Crystal	Space group	Case	Functional	Mean lattice thermal conductivity at 300 K by the Boltzmann equation in r2SCAN [W/(m K)]	Lattice thermal conductivity in its worst direction at 300 K by the Boltzmann equation in r2SCAN [W/(m K)]	Ratio of the best direction's lattice thermal conductivity to the worst's at 300 K by the Boltzmann equation in r2SCAN	Mean width of the phonons, as a share of their frequency, in r2SCAN at 300 K [%]	Share of the lattice thermal conductivity that is tunnelling between modes in r2SCAN at 300 K [%]
Ba6Sr3Pb3Cu6Sn6Sb2S32	R3	temperature: 300	Boltzmann equation in r2SCAN	0.41	0.39	1.16	5.7	55
CsHgAlSe3	C2/c	temperature: 300	Boltzmann equation in r2SCAN	0.41	0.30	2.00	3.8	30